r2SCAN predicts that Nb on Ga's site in wurtzite GaN [P63mc] (net spin 1 μB at charge +1 and 2 μB at charge 0) (remark: one charge would lose its carrier to a band; this method missed its lab check) has a charge-state transition level (+1/0) referenced to the VBM of 2.51 eV and a charge-state transition level (+1/0) under the CBM of -0.15 eV.
RPBE//rev-vdW-DF2 gives AlF2I* → AlFI* + F* on Al/Ir-terminated IrAl(110) (remark: a pose with a barely broken bond is lower) a transition-state energy relative to the adsorbed reactant of 0.95 eV.
r2SCAN+rVV10//rev-vdW-DF2 predicts that MoO(OH)* dissociation to MoO* and OH* on the silicon-terminated hexagonal MoSi2(10-11) surface (remark: the same calculation in rev-vdW-DF2 missed its lab check; the barrier may be far too high, as the path may not begin at the reactant's lowest pose) has a transition-state energy relative to the adsorbed reactant of 1.09 eV.
r2SCAN gives interstitial C in alpha-Al2O3 [R-3c] (net spin 0 μB at charge 0 and 1 μB at charge -1) a configuration coordinate displacement ΔQ for the 0/-1 transition of 2.34 amu^½ Å and a largest single-atom relaxation between charge states 0 and -1 of 0.32 angstrom.
r2SCAN+rVV10//rev-vdW-DF2 predicts that cyclo[CH2CH2CH2CH2CHCH] adsorbed on Si-terminated tetragonal WSi2(112) (remark: the same calculation in rev-vdW-DF2 missed its lab check on binding energies) has a harmonic free energy of adsorption at 10 Pa and 200 °C of -0.16 eV, a harmonic free energy of adsorption at 10 Pa and 300 °C of 0.12 eV and a harmonic free energy of adsorption at 10 Pa and 400 °C of 0.40 eV.
rev-vdW-DF2 predicts that cyclo[CH(SiCl)CHCHCHCH] adsorbed on Si-terminated NbSi2(10-12) has a net Bader charge of the adsorbate of -1.34 e, an adsorption-induced work function shift Δφ for a surface area of 1.53 nm² per adsorbate of -0.27 eV and an ω_max of the adsorbate (harmonic) of 3104 1/cm.
PBE0-D3(BJ)//ωB97X-D3(BJ) predicts that the gas-phase dissociative electron attachment e⁻ + Ti(NH2)(NMe2) → Ti(NH2)⁻ + NMe2 (remark: not checked against measurements; a structure keeps a stray imaginary mode) has a 0 K thermochemical limit for the reaction of 2.88 eV.
r2SCAN+rVV10//rev-vdW-DF2 predicts that the reaction Ir(C2H4)2(acac)* → Ir(C2H4)(acac)* + C2H4* on Ir(211) precovered with 4.4 Al per nm² (1.82 nm² cell, acac: acetylacetonate) (remark: the same calculation in rev-vdW-DF2 missed its lab check on clean surfaces' barriers; DFT didn't follow the whole path; the clean surface's value is doubtful; it binds differently on the clean surface) has a transition-state destabilization relative to the clean surface, both energies referenced to the gas (positive = less stable) of 0.03 eV.
scalar-relativistic PBE0 gives a pair of neutral Ne and Mg atoms in vacuum (lowest electronic state found, head-on collision, by centre-of-mass energy) (remark: not checked against measurements) a turning-point distance for a collision energy of 1000 eV of 0.3264 angstrom and a turning-point distance for a collision energy of 3000 eV of 0.1945 angstrom.
RPBE-D3//r2SCAN+rVV10 predicts that MoO2Cl2 adsorbed on bare MgO(100) (coverage 0.71 per nm², intact) (remark: not checked against measurements; a bond of the surface opens) has an E_ads (negative for stable adsorption) of -1.65 eV.
ωB97M-V//ωB97X-D3(BJ) predicts that the gas-phase abstraction Ru(PhEt)(chd) + H → Ru(cyclo[C(CH2CH2)CHCHCHCHCH])(chd) + H2 (PhEt: ethylbenzene, chd: 1,3-cyclohexadiene) (remark: this method missed its lab check on transition metals' reaction enthalpies) has a ΔH of reaction at 298 K of -8.9 kJ mol⁻¹, a reaction free energy ΔG at 100 °C and 1 bar of -17.0 kJ mol⁻¹, a reaction free energy ΔG at 200 °C and 1 bar of -19.8 kJ mol⁻¹, a reaction free energy ΔG at 300 °C and 1 bar of -22.8 kJ mol⁻¹ and a reaction free energy ΔG at 400 °C and 1 bar of -26.0 kJ mol⁻¹.
HSE06 predicts that a complex of a carbon atom occupying an oxygen lattice site and an oxygen vacancy in baddeleyite-type hafnium(IV) oxide (charge -1, spin 1/2, on the O site with 4 Hf at a mean 2.20 Å and the O site with 3 Hf at a mean 2.08 Å, about C1 symmetry, nucleus: O with 4 Hf at 2.10 to 2.26 Å, 2.1 Å from the atom with the most spin) has an isotropic part of the ¹⁷O hyperfine tensor of -7.88 MHz, a ¹⁷O dipolar hyperfine coupling T (A∥ = a_iso + 2T) of -1.64 MHz, a ¹⁷O quadrupole coupling constant of -0.78 MHz, a η of 0.88, a spin-up minus spin-down electron count in the atom's Voronoi cell of 0.012 electrons and a s-projected spin magnetization within the atom's PAW sphere of 0.001 electrons.
r2SCAN-D4//ωB97X-D3(BJ) gives gaseous MoOCl3⁻ (triplet, anion of: trichlorooxomolybdenum) (remark: the singlet is spin-contaminated, so the true gap is probably about twice this) a ΔE(triplet → singlet) excluding zero-point energy of 0.23 eV.
transition-state theory on optB88-vdW//r2SCAN+rVV10 predicts that the reaction O-H* + Mo(NMe2)4 → O-Mo(NMe2)3* + HNMe2 (Mo(NMe2)4 = tetrakis(dimethylamido)molybdenum) on Cu2O(100) model of the Cu native oxide, with 5.6 bridging OH sites per nm² (1.43 nm² cell, gas at 10 Pa) (remark: r2SCAN+rVV10 missed its lab check on sticking probabilities) has a log10(net TOF / s⁻¹) at 150 °C, without competing reactions of 4.1, a log10(net TOF / s⁻¹) at 250 °C, without competing reactions of 3.4, a log10(net TOF / s⁻¹) at 350 °C, without competing reactions of 2.4 and a log10(net TOF / s⁻¹) at 450 °C, without competing reactions of 1.6.
ωB97M-V//ωB97X-D3(BJ) gives the gas-phase dissociation ReO2H⁻ → ReO2⁻ + H (remark: not checked against measurements) a 0 K dissociation energy of 3.31 eV.
r2SCAN predicts that the bound B–vacancy pair, with the vacancy on the Al site, in Ti2AlC (titanium aluminum carbide) [P6_3/mmc] (B next to 4 Al and 4 Ti) has a closest B-Al contact of 2.50 angstrom, a closest B-Ti contact of 2.66 angstrom and a distance from B to the nearest ideal Al lattice site (vacant) of 0.67 angstrom.
PBE0-D3(BJ)/SMD//B3LYP-D4 gives the HOCl-induced oxidation in water of the Ge–Si linkage in a Ge(SiH3)(OH)2–SiH3 cluster representing SiGe (3 further explicit waters, etchant at 1 mol/L, multistep oxidation) (remark: this method missed its lab check; in ωB97M-V/SMD it lies below a neighboring minimum, so is no barrier from that side) a Gibbs free energy change from the isolated reactants to the second transition state (hydrogen transfer) at 25 °C of 33.1 kJ mol⁻¹.
HSE06 on r2SCAN+rVV10 geometries gives a 4-layer stack of H-MoTe2 in AbA BaB AbA BaB stacking (sites lettered from the bottom, anions in capitals) (remark: not checked against measurements) a VBM at Γ relative to the vacuum level above of -5.136 eV, a fraction of the VBM state localized on layer 1 from the bottom of 10 %, a fraction of the VBM state localized on layer 2 from the bottom of 40 %, a fraction of the VBM state localized on layer 3 from the bottom of 40 %, a fraction of the VBM state localized on layer 4 from the bottom of 10 % and an energy of the conduction band bottom at 0.60 of the Γ-to-K line with the top-side vacuum level set to zero of -3.828 eV.
RPBE gives Al-doped Rh Σ5 (210)[001] symmetric tilt grain boundary (fcc) (one solute atom per 0.81 nm²) (remark: only its sign in r2SCAN was checked against measurements) an effect of solute on work of separation, per solute atom, Rice-Wang (positive = cohesion-enhancing, negative = embrittling), ground-state solute site on either fracture surface of 0.02 eV.
ωB97X-D3(BJ) predicts that gaseous BiH2⁻ (singlet, anion of: bismuth dihydride) has a ZPE correction of 0.263 eV.
r2SCAN-D4//ωB97X-D3(BJ) predicts that F atom loss from gaseous SnF(NH2)2 to form Sn(NH2)2 (remark: not checked against measurements) has a bond dissociation energy at 0 K of 3.36 eV.
r2SCAN-D4//ωB97X-D3(BJ) gives the gas-phase dissociative ionization e⁻ + TiCl3(StBu) → TiCl3 + StBu⁺ (rearranged) + 2 e⁻ (remark: not checked against measurements) a 0 K thermochemical limit for the reaction of 9.22 eV.
RPBE//rev-vdW-DF2 gives adsorbed NH3 on the silicon-terminated (210) surface of TiSi (indexed with b < c < a) (remark: the same calculation in rev-vdW-DF2 missed its lab check on binding energies) a harmonic free energy of adsorption at 10 Pa and 200 °C of 0.36 eV, a harmonic free energy of adsorption at 10 Pa and 300 °C of 0.58 eV and a harmonic free energy of adsorption at 10 Pa and 400 °C of 0.79 eV.
rev-vdW-DF2 on r2SCAN+rVV10 geometries predicts that the reaction Si-H + H2O → Si-OH + H2 of one molecule with one Si-H bond in hydrogenated amorphous silicon carbon nitride (SiCN:H) with 39 at.% H (model composition Si36N22C28H54) (at one 1.49 Å bond picked as typical, with the attacked Si bonded to 1 H, 1 N and 2 C, and the leaving H to 1 Si) (remark: barely checked against measurements; the glass is a bond-switching model; probably about 0.2 eV too low, to judge by coupled cluster on molecules) has an ETS (vs. free gas + empty glass) of 1.49 eV and an activation energy relative to the molecule's lowest-energy state next to the bond of 2.08 eV.